formula  system  functional  remark  result
the aqueous oxidation of the Ge-Ge bond of GeF3-GeH3 (a cluster model of germanium) by H2O2  3 further explicit waters, etchant at 1 mol/L, multistep oxidation  ωB97M-V/C-PCM//B3LYP-D4  this method missed its lab check; no saddle was found, so a constrained structure stands in for it  Gibbs energy of the third transition state relative to the separated reactants (Ge-O breaks and H transfer, 25 °C) 53.1 kJ/mol
Si–N bond-breaking reaction between HF2⁻ and a cluster mimicking silicon nitride (Si(OH)F2-NHSiH3) under aqueous conditions  3 additional explicit H₂O, etchant at 1 mol L⁻¹, associative reaction path  r2SCAN-D4/SMD//B3LYP-D4  this method missed its lab check; no saddle was found, so a constrained structure stands in for it; in ωB97M-V/SMD it lies below a neighboring minimum, so is no barrier from that side  Gibbs energy of the third transition state relative to the separated reactants (Si-N breaks, 25 °C) -17.3 kJ/mol
HF-induced scission of the Si–O linkage of SiH3-OH in the aqueous phase  3 additional explicit H₂O, etchant at 1 mol L⁻¹, associative reaction path  DLPNO-CCSD(T)/CBS//B3LYP-D4 plus ωB97M-V/SMD solvation  this method missed its lab check; no saddle was found, so a constrained structure stands in for it  Gibbs energy of the third transition state relative to the separated reactants (Si-O breaks, 25 °C) 9.0 kJ/mol
the aqueous cleavage of the Si-O bond of SiF3-OSi(OH)F2 (a cluster model of SiO2) by HF  3 further explicit waters, etchant at 1 mol/L, associative path  PBE0-D3(BJ)/SMD//B3LYP-D4  this method missed its lab check; in ωB97M-V/SMD it lies below a neighboring minimum, so is no barrier from that side  Gibbs energy of the third transition state relative to the separated reactants (H transfer, 25 °C) 4.0 kJ/mol
the aqueous cleavage of the In-O bond of In(OH)2(H2O)-OIn(OH)2(H2O) (a cluster model of In2O3) by oxalic acid  3 further explicit waters, etchant at 1 mol/L, a path on which the metal first binds the new group  ωB97M-V/C-PCM//B3LYP-D4  this method missed its lab check; no saddle was found, so a constrained structure stands in for it; includes the metal's uptake of water; the metal may hold too few waters; forms with a further bridge, which can be much lower, were left out  Gibbs energy of the third transition state relative to the separated reactants (In-O breaks, 25 °C) -76.7 kJ/mol
aqueous Si-O scission with HF as the etching species (SiF3-OSi(OSiH3)3 cluster for SiO2)  3 additional explicit H₂O, etchant at 1 mol L⁻¹, associative reaction path  ωB97M-V/SMD//B3LYP-D4  this method missed its lab check; in ωB97M-V/SMD it lies below a neighboring minimum, so is no barrier from that side  Gibbs energy of the third transition state relative to the separated reactants (H transfer, 25 °C) -3.9 kJ/mol
two-HF pathway for Ta–O cleavage in the TaO(OH)2-OTaO(OH)2 model of Ta2O5 in aqueous solution  3 more waters included explicitly, 1 mol dm⁻³ etchant with its components already associated, metal first takes up the new ligand  ωB97M-V/C-PCM//B3LYP-D4  this method missed its lab check; in ωB97M-V/SMD it lies below a neighboring minimum, so is no barrier from that side; includes the metal's uptake of water; the metal may hold too few waters; forms with a further bridge, which can be much lower, were left out  Gibbs energy of the third transition state relative to the separated reactants (2 H transfers, 25 °C) -143.5 kJ/mol; Gibbs energy of the sixth transition state relative to the separated reactants (Ta-O breaks, 25 °C) -144.0 kJ/mol
the aqueous cleavage of the B-N bond of B(NH2)(OH)-NHB(NH2)2 (a cluster model of boron nitride) by HF2⁻  3 further explicit waters, etchant at 1 mol/L, associative path  PBE0-D3(BJ)/SMD//B3LYP-D4  this method missed its lab check; in ωB97M-V/SMD it lies below a neighboring minimum, so is no barrier from that side  Gibbs energy of the third transition state relative to the separated reactants (H transfer, 25 °C) 34.5 kJ/mol
the aqueous cleavage of the Si-N bond of Si(NH2)2(OH)-NHSiH3 (a cluster model of silicon nitride) by OH⁻  3 further explicit waters, etchant at 1 mol/L, associative path  DLPNO-CCSD(T)/CBS//B3LYP-D4 plus ωB97M-V/SMD solvation  this method missed its lab check; in ωB97M-V/SMD it lies below a neighboring minimum, so is no barrier from that side  Gibbs energy of the third transition state relative to the separated reactants (Si-N breaks, 25 °C) 56.6 kJ/mol
aqueous reaction of HF2⁻ and NH4⁺ with Si(OH)3-NHSiH3 (a model cluster for Si3N4) that breaks the Si–N bond  associative reaction path, 1 M etchant as a preformed complex, 3 added explicit waters  r2SCAN-D4/SMD//B3LYP-D4  this method missed its lab check; in ωB97M-V/SMD it lies below a neighboring minimum, so is no barrier from that side  Gibbs energy of the third transition state relative to the separated reactants (Si-N breaks, 25 °C) -12.4 kJ/mol
two-HF pathway for Si–O cleavage in the Si(OH)F2-OSiH3 model of SiO2 in aqueous solution  associative reaction path, 1 M etchant as a preformed complex, 3 added explicit waters  LC-ωPBE-D3(BJ)/SMD//B3LYP-D4  this method missed its lab check; in ωB97M-V/SMD it lies below a neighboring minimum, so is no barrier from that side  Gibbs energy of the third transition state relative to the separated reactants (4 H transfers, 25 °C) 28.4 kJ/mol; Gibbs energy of the fifth transition state relative to the separated reactants (H transfer, 25 °C) 2.2 kJ/mol
rupture of the Sn–O linkage of Sn(OH)3–OSi(OH)3 (a molecular model of tin silicate) on reaction with H3PO4 in water  extra explicit waters: 3, etchant: 1 M, path: new group binds to the metal first  ωB97M-V/SMD//B3LYP-D4  this method missed its lab check; the vibrations don't confirm a saddle; includes the metal's uptake of water; the metal may hold too few waters; forms with a further bridge, which can be much lower, were left out  Gibbs energy of the third transition state relative to the separated reactants (Sn-O breaks, 25 °C) -19.4 kJ/mol